Simulation summary

| compound | symmetry | system | theory | remark | smallest-magnitude principal value of the ¹⁷⁷Hf hyperfine tensor [MHz] | principal component of A(¹⁷⁷Hf) with the second-largest magnitude [MHz] | largest-magnitude principal value of the ¹⁷⁷Hf hyperfine tensor [MHz] |
|---|---|---|---|---|---|---|---|
| monoclinic hafnium dioxide | - | Nb_{Hf}–F_{O}, charge -1, spin 1/2, on the O site with 3 Hf at a mean 2.08 Å, about C1 symmetry, nucleus: Hf with 7 O at 2.04 to 2.29 Å, 3.31 Å from the atom with the most spin | HSE06 hybrid DFT | hardly checked against measurements for such a metal; this charge is never the stable one; the isotropic part lacks core polarization | 7.09 | 7.24 | 8.32 |
| HfZrO4 | Pc | Zn on Hf's site, polar orthorhombic phase, Hf and Zr in alternate (001) planes, charge -1, spin 1/2, about C1 symmetry, nucleus: Hf with 7 O at 2.02 to 2.26 Å, 2.26 Å from the atom with the most spin | HSE06 hybrid DFT | this charge is never the stable one; the isotropic part lacks core polarization | -14.1 | -15.0 | -16.6 |
| HfSiO4 | I41/amd | Si on Hf's site next to a vacancy of Hf, charge -1, spin 1/2, about C1 symmetry, nucleus: Hf with 8 O at 1.98 to 2.36 Å, 2.36 Å from the atom with the most spin | HSE06 hybrid DFT | the isotropic part lacks core polarization | -11.2 | -11.6 | -12.8 |
| quartz (silicon dioxide) | P3221 | P_{Si}–Hf_{Si}, charge 0, spin 1/2, about C1 symmetry, nucleus: Hf with 5 O at 1.91 to 2.82 Å, part of the defect, 3.17 Å from the atom with the most spin | HSE06 hybrid DFT | this charge is never the stable one; the isotropic part lacks core polarization | 2.75 | 3.14 | 3.60 |